Calculated properties

YSr₂TlBr₈ (space group P2/m)
functional: r2SCAN+rVV10
volume: 37 A^3/atom

SnPbLi₂I₆ (space group R3)
functional: r2SCAN+rVV10
volume: 36 A^3/atom

Mn3GeS7 (space group P1)
functional: r2SCAN+rVV10
volume: 21 A^3/atom

Ir₂Rh₅Mn (space group I4/mmm)
functional: r2SCAN
volume: 14 A^3/atom

Ra₂PoSe₂ (space group I4/mmm)
functional: r2SCAN+rVV10
volume: 38 A^3/atom

Cu₆Sr₂P₃ (space group P6̄2m)
functional: r2SCAN
volume: 18 A^3/atom

GaSiPS (space group P3m1)
functional: r2SCAN+rVV10
volume: 21 A^3/atom

Au₅Pd₆Cr (space group Immm)
functional: r2SCAN
volume: 16 A^3/atom

CuDy₂TlS₄ (space group Cmcm)
functional: r2SCAN
volume: 23 A^3/atom

Al₂Pt₄MgY (space group R3̄m)
functional: r2SCAN
volume: 17 A^3/atom

In₆Cu₃Co (space group P3m1)
functional: r2SCAN
volume: 19 A^3/atom

Ca3Pd3Ag (space group Cmcm)
functional: r2SCAN
volume: 22 A^3/atom

Na3Ce2Cl8 (space group C2/m)
functional: r2SCAN+U
volume: 28 A^3/atom

Sr2Au7Sb (space group P-4m2)
functional: r2SCAN
volume: 23 A^3/atom

NaHfCl14 (space group P1)
functional: r2SCAN+rVV10
volume: 29 A^3/atom

AlTl₂NaBr₆ (space group P3̄m1)
functional: r2SCAN+rVV10
volume: 31 A^3/atom